r²SCAN predicts that the strontium nickelate (001) surface in Pnma, no. 62 (8.0 Å thick layer) has a mean nearest-neighbour distance of 1.961 Å, a slab thickness between the outermost nuclei of 7.575 Å and a minimum nearest-neighbour distance of 1.716 Å. r²SCAN predicts that the ordered In0.6Al0.4P0.2Sb0.8 (010) surface in Cm, no. 8 (4.4 Å thick layer) has a mean nearest-neighbour distance of 2.565 Å, a slab thickness between the outermost nuclei of 3.205 Å and a minimum nearest-neighbour distance of 2.286 Å. r²SCAN predicts that the Zr2Ti2BiSb (100) surface in I4mm, no. 107 (4.0 Å thick layer) has a mean nearest-neighbour distance of 2.818 Å, a slab thickness between the outermost nuclei of 4.123 Å and a minimum nearest-neighbour distance of 2.732 Å. HSE predicts that the KGaSe2 (001) surface in C2/c, no. 15 (21.4 Å thick layer) has a mean nearest-neighbour distance of 2.627 Å, a slab thickness between the outermost nuclei of 20.16 Å and a minimum nearest-neighbour distance of 2.244 Å. r2SCAN+D3(BJ) predicts that a 2D slab of CuClI in C2/m, no. 12 (2-layer) has a mean nearest-neighbour distance of 2.400 Å, a thickness between the outermost atoms of 9.817 Å and an average spacing between adjacent layers of 6.323 Å. r²SCAN predicts that the Mg6Pt2Ag (10-10) surface in P-3m1, no. 164 (8.0 Å thick layer) has a mean nearest-neighbour distance of 2.670 Å, a slab thickness between the outermost nuclei of 7.027 Å and a minimum nearest-neighbour distance of 2.553 Å. r²SCAN gives the Mg4La2PtPd (010) surface in Amm2, no. 38 (8.5 Å thick layer) a mean nearest-neighbour distance of 2.758 Å, a slab thickness between the outermost nuclei of 6.566 Å and a minimum nearest-neighbour distance of 2.670 Å. r²SCAN gives the VCr (111) surface in Fd-3m, no. 227 (16.6 Å thick layer) a mean nearest-neighbour distance of 2.414 Å, a slab thickness between the outermost nuclei of 15.26 Å and a minimum nearest-neighbour distance of 2.181 Å. GGA-PBEsol gives a slab model of the (010) surface of Ca6Pd5Ag (approximately 15 Å thick, {110} in cubic notation, with strontium replacing the outermost calcium) a mean nearest-neighbour distance of 2.950 Å, a thickness between the outermost atoms of 13.09 Å and a shortest interatomic distance between a substituted site and the remainder of the film of 3.079 Å. r²SCAN gives the (110) surface of Mg2LaPd in Cmcm (11.9 Å film) a mean nearest-neighbour distance of 2.782 Å, a slab thickness between the outermost nuclei of 10.79 Å and a minimum nearest-neighbour distance of 2.687 Å. r²SCAN predicts that the RhPtNiAl3 (110) surface in P4mm, no. 99 (6.2 Å thick layer) has a mean nearest-neighbour distance of 2.507 Å, a slab thickness between the outermost nuclei of 4.360 Å and a minimum nearest-neighbour distance of 2.370 Å. r²SCAN predicts that the LaPTe (010) surface in Pnma, no. 62 (8.0 Å thick layer) has a mean nearest-neighbour distance of 2.727 Å, a slab thickness between the outermost nuclei of 6.983 Å and a minimum nearest-neighbour distance of 2.120 Å. r2SCAN+rVV10 gives a 2D slab of SnMoSe3Te in Pm, no. 6 (1-layer) a mean nearest-neighbour distance of 2.609 Å, a thickness between the outermost atoms of 3.635 Å, a length of lattice vector a of 3.496 Å and a unit-cell parameter b of 6.679 Å. r²SCAN gives the (10-10) surface of Ca3Pd2In3Ge in P-62m (6.6 Å film) a mean nearest-neighbour distance of 2.833 Å, a slab thickness between the outermost nuclei of 5.128 Å and a minimum nearest-neighbour distance of 2.708 Å. GGA-PBEsol gives the SrMnGe (100) surface in P4/nmm, no. 129 (6.0 Å thick layer) a mean nearest-neighbour distance of 2.634 Å, a slab thickness between the outermost nuclei of 4.849 Å and a minimum nearest-neighbour distance of 2.370 Å. r²SCAN gives the NbCuAl (100) surface in I4mm, no. 107 (5.7 Å thick layer) a mean nearest-neighbour distance of 2.511 Å, a slab thickness between the outermost nuclei of 4.153 Å and a minimum nearest-neighbour distance of 2.436 Å. r²SCAN predicts that the (11-20) surface of TiMo2SiC4 in P3m1 (8.3 Å film) has a mean nearest-neighbour distance of 1.917 Å, a slab thickness between the outermost nuclei of 7.173 Å and a minimum nearest-neighbour distance of 1.784 Å. r²SCAN gives the BaV2CoO8 (10-10) surface in P-3, no. 147 (8.9 Å thick layer) a mean nearest-neighbour distance of 1.797 Å, a slab thickness between the outermost nuclei of 7.727 Å and a minimum nearest-neighbour distance of 1.629 Å. r²SCAN gives the ZrV3C4 (11-20) surface in R-3m, no. 166 (6.0 Å thick layer) a mean nearest-neighbour distance of 1.979 Å, a slab thickness between the outermost nuclei of 4.859 Å and a minimum nearest-neighbour distance of 1.901 Å. r2SCAN+D3(BJ) gives a 2D slab of Cu2Bi2O2SSe in P4mm, no. 99 (1-layer) a mean nearest-neighbour distance of 2.314 Å, a thickness between the outermost atoms of 6.853 Å and a length of lattice vector a of 3.923 Å. r²SCAN gives the CaRhP (001) surface in P2_13, no. 198 (12.3 Å thick layer) a mean nearest-neighbour distance of 2.465 Å, a slab thickness between the outermost nuclei of 11.26 Å and a minimum nearest-neighbour distance of 2.196 Å. HSE predicts that the CsNaHgTe2 (100) surface in I-4m2, no. 119 (9.5 Å thick layer) has a mean nearest-neighbour distance of 3.038 Å, a slab thickness between the outermost nuclei of 11.50 Å and a minimum nearest-neighbour distance of 2.741 Å. r²SCAN predicts that the Mo3N2 (10-11) surface in R-3m, no. 166 (9.8 Å thick layer) has a mean nearest-neighbour distance of 2.110 Å, a slab thickness between the outermost nuclei of 8.316 Å and a minimum nearest-neighbour distance of 2.062 Å. r²SCAN predicts that the (010) surface of Ag2GeS3 in Cc (18.1 Å film) has a mean nearest-neighbour distance of 2.299 Å, a slab thickness between the outermost nuclei of 17.26 Å and a minimum nearest-neighbour distance of 2.150 Å. GGA-PBEsol predicts that a slab model of the (010) surface of Ba3IrO6 (≈12-Å-thick layer with the outermost O substituted by Se, indices in the ordered crystal's lattice basis) has a mean nearest-neighbour distance of 2.181 Å, a thickness between the outermost atoms of 13.23 Å and a shortest interatomic distance between a substituted site and the remainder of the film of 2.500 Å. r²SCAN predicts that the Ca3Mg2Al (110) surface in P4/mmm, no. 123 (10.8 Å thick layer) has a mean nearest-neighbour distance of 3.261 Å, a slab thickness between the outermost nuclei of 8.833 Å and a minimum nearest-neighbour distance of 3.200 Å. r²SCAN gives the (100) surface of HfTiCu3 in P4/nmm (7.9 Å film) a mean nearest-neighbour distance of 2.555 Å, a slab thickness between the outermost nuclei of 6.351 Å and a minimum nearest-neighbour distance of 2.484 Å. r²SCAN predicts that the ordered InP0.6Sb0.4 (100) surface in C2, no. 5 (4.8 Å thick layer) has a mean nearest-neighbour distance of 2.593 Å, a slab thickness between the outermost nuclei of 4.056 Å and a minimum nearest-neighbour distance of 2.546 Å. r²SCAN predicts that the Hf2WTiO8 (001) surface in Immm, no. 71 (10.1 Å thick layer) has a mean nearest-neighbour distance of 1.975 Å, a slab thickness between the outermost nuclei of 9.181 Å and a minimum nearest-neighbour distance of 1.841 Å. r²SCAN predicts that the (100) surface of Pb4SnSe5 in Immm (4.3 Å film) has a mean nearest-neighbour distance of 2.798 Å, a slab thickness between the outermost nuclei of 2.114 Å and a minimum nearest-neighbour distance of 2.732 Å. r²SCAN gives the Pt2PdB (100) surface in Cmcm, no. 63 (5.1 Å thick layer) a mean nearest-neighbour distance of 2.135 Å, a slab thickness between the outermost nuclei of 4.108 Å and a minimum nearest-neighbour distance of 2.058 Å. r²SCAN gives the AuBi2Te (11-20) surface in R-3m, no. 166 (4.2 Å thick layer) a mean nearest-neighbour distance of 2.794 Å, a slab thickness between the outermost nuclei of 3.446 Å and a minimum nearest-neighbour distance of 2.760 Å.